We ran optB86b-vdW on WPt2 (I4/mmm) (remark: doubtful) and found that its mean Fermi velocity ⟨v_F⟩ is 2.270 10⁵ m/s.
We ran mBEEF on CaLa2Zn (P4/mmm) (remark: doubtful) and found that its mean Fermi velocity ⟨v_F⟩ is 2.641 10⁵ m/s.
When Sc2RuNi (P4/mmm) is calculated with GGA-PBEsol (remark: doubtful), the mean Fermi velocity ⟨v_F⟩ is 3.862 10⁵ m/s.
When Sc2RuIr (P4/mmm) (using the Sc2RuNi cell parameters) is calculated with LDA (VWN), the mean Fermi velocity ⟨v_F⟩ is 6.639 10⁵ m/s.
We ran WC on Cu3Cd (Pm-3m) (using the Au3Cd cell parameters) (remark: doubtful) and found that its mean Fermi velocity ⟨v_F⟩ is 10.16 10⁵ m/s.
We ran r²SCAN on hcp iridium (P63/mmc) (remark: doubtful) and found that its mean Fermi velocity ⟨v_F⟩ is 5.389 10⁵ m/s.
We ran OFR2 on Sr2Ca (I4/mmm) and found that its mean Fermi velocity ⟨v_F⟩ is 3.013 10⁵ m/s.
When TaNb3 (P2/m) (using the TaMo3 cell parameters) is calculated with LDA (VWN) (remark: doubtful), the mean Fermi velocity ⟨v_F⟩ is 4.561 10⁵ m/s.
We ran GGA-PBEsol on LiAu2Sn (Fm-3m) (remark: doubtful) and found that its mean Fermi velocity ⟨v_F⟩ is 10.18 10⁵ m/s.
We ran HSE06 on Sc2AuIn (P4/mmm) (remark: doubtful) and found that its mean Fermi velocity ⟨v_F⟩ is 6.132 10⁵ m/s.
We ran HSE06 on Nb2CN (P3m1) (remark: doubtful) and found that its mean Fermi velocity ⟨v_F⟩ is 4.412 10⁵ m/s.
We ran LDA on InYSn2 (P4/mmm) (remark: doubtful) and found that its mean Fermi velocity ⟨v_F⟩ is 7.475 10⁵ m/s.
When In3Ga (Pm-3m) is calculated with BEEF-vdW (remark: doubtful), the mean Fermi velocity ⟨v_F⟩ is 9.339 10⁵ m/s.
When MoNi (Pmma) (using the MoRh cell parameters) is calculated with GGA-PBEsol (remark: doubtful), the mean Fermi velocity ⟨v_F⟩ is 2.844 10⁵ m/s.
We ran SG4 on MgZr2Ga (P4/mmm) (remark: doubtful) and found that its mean Fermi velocity ⟨v_F⟩ is 3.390 10⁵ m/s.
When WRuNi2 (P4/mmm) is calculated with r²SCAN (remark: doubtful), the mean Fermi velocity ⟨v_F⟩ is 2.813 10⁵ m/s.
We ran HSE06 on AgIn2Sb (Cm) (remark: doubtful) and found that its mean Fermi velocity ⟨v_F⟩ is 9.180 10⁵ m/s.
When RuCu3 (Cmmm) is calculated with vdW-DF2 (remark: doubtful), the mean Fermi velocity ⟨v_F⟩ is 5.152 10⁵ m/s.
When WPt2In (P4/mmm) is calculated with HSE12s+SOC (remark: doubtful), the mean Fermi velocity ⟨v_F⟩ is 5.349 10⁵ m/s.
When LaNi2Ge (R-3m) is calculated with HISS, the mean Fermi velocity ⟨v_F⟩ is 5.721 10⁵ m/s.
We ran r²SCAN on Ta2MoZn (P4/mmm) (remark: doubtful) and found that its mean Fermi velocity ⟨v_F⟩ is 3.849 10⁵ m/s.
We ran optB88-vdW on HfGe (Cmcm) (remark: doubtful) and found that its mean Fermi velocity ⟨v_F⟩ is 4.288 10⁵ m/s.
We ran r²SCAN on Mn3Co (Pm-3m) (remark: doubtful) and found that its mean Fermi velocity ⟨v_F⟩ is 3.005 10⁵ m/s.
When PbP (P-3m1) is calculated with LDA, the mean Fermi velocity ⟨v_F⟩ is 7.714 10⁵ m/s.
When NiAu3 (I4/mmm) is calculated with WC (remark: doubtful), the mean Fermi velocity ⟨v_F⟩ is 5.196 10⁵ m/s.
When CaAuB (P-6m2) (using the CaIrB cell parameters) is calculated with GGA-PBEsol (remark: doubtful), the mean Fermi velocity ⟨v_F⟩ is 5.702 10⁵ m/s.
We ran r²SCAN on NiSn2 (R-3m) (using the AuSn2 cell parameters) (remark: doubtful) and found that its mean Fermi velocity ⟨v_F⟩ is 7.707 10⁵ m/s.
We ran rev-vdW-DF2 on BaGeSi (P-6m2) (remark: doubtful) and found that its mean Fermi velocity ⟨v_F⟩ is 5.205 10⁵ m/s.
When Zr3Te (Pm-3m) (using the Ti3Te cell parameters) is calculated with HSE06 (remark: doubtful), the mean Fermi velocity ⟨v_F⟩ is 4.769 10⁵ m/s.
We ran r²SCAN on AgSb (I41/amd) (remark: doubtful) and found that its mean Fermi velocity ⟨v_F⟩ is 8.697 10⁵ m/s.
We ran r²SCAN on BaSbSi (P-6m2) (using the BaGeSi cell parameters) (remark: doubtful) and found that its mean Fermi velocity ⟨v_F⟩ is 7.887 10⁵ m/s.
When CdSn (Pm-3m) is calculated with r2SCAN+SOC (remark: doubtful), the mean Fermi velocity ⟨v_F⟩ is 12.38 10⁵ m/s.